Q: What does r2SCAN meta-GGA give for hexagonal Sc3SnC2 (P6_3/mmc)?
A: The enthalpy of formation is -0.71 eV atom⁻¹.

Q: What does HSE06 hybrid DFT give for Nb3Cr3C2N4 (P3m1) (remark: doubtful: it includes the strain energy of another functional's geometry)?
A: The enthalpy of formation is -0.56 eV atom⁻¹.

Task: estimate the DFT (PBEsol) result for orthorhombic Ni6Cu2Zn (Fmmm).
Answer: enthalpy of formation -0.04 eV atom⁻¹

Q: What does DFT (PBEsol) give for rhombohedral YClAt2 (R3m) (remark: doubtful: it includes the strain energy of another functional's geometry)?
A: The enthalpy of formation is -1.57 eV atom⁻¹.

Task: estimate the r2SCAN meta-GGA result for orthorhombic HfVMo2N2 (Amm2).
Answer: enthalpy of formation -0.72 eV atom⁻¹

Task: estimate the HSE06 hybrid DFT result for rhombohedral Mg4Pb3S6Se (R3m).
Answer: enthalpy of formation -0.99 eV atom⁻¹

Q: What does DFT (PBEsol) give for Ni4Cu5 (I4/mmm)?
A: The enthalpy of formation is 0.02 eV atom⁻¹.

Task: estimate the r2SCAN meta-GGA result for tetragonal NaLiRaSnSe4 (I-4).
Answer: enthalpy of formation -1.34 eV atom⁻¹

Q: What does DFT (PBEsol) give for tetragonal Cd2NF (I4_1/amd)?
A: The enthalpy of formation is -0.52 eV atom⁻¹.

Q: What does MACE-MPA-0 (machine-learned potential) give for orthorhombic ordered In0.75Ga0.25P0.5As0.5 (Amm2)?
A: The enthalpy of formation is -0.25 eV atom⁻¹.

In the lab, ZnS (phase not stated) shows a formation enthalpy of -206 kJ/mol, or -1.068 eV/atom (298 K).
Q: What does TM give for wurtzite ZnS (P6_3mc) (started as wurtzite)?
A: The enthalpy of formation is -0.77 eV atom⁻¹.

Task: estimate the BLYP result for Sc3HfCd4 (P4/mmm).
Answer: enthalpy of formation -0.17 eV atom⁻¹

Q: What does mBEEF give for monoclinic ordered KAl0.5In0.5Sb (Cm)?
A: The enthalpy of formation is -0.43 eV atom⁻¹.

Q: What does RPA@r2SCAN give for tetragonal Li8Si (I4/mmm)?
A: The enthalpy of formation is -0.08 eV atom⁻¹.

Task: estimate the TPSS result for tetragonal ordered CuS0.8Te0.2 (I-4) (remark: doubtful: it includes the strain energy of another functional's geometry).
Answer: enthalpy of formation -0.05 eV atom⁻¹

Q: What does r2SCAN meta-GGA give for Cr2CoGe (P4/mmm)?
A: The enthalpy of formation is 0.23 eV atom⁻¹.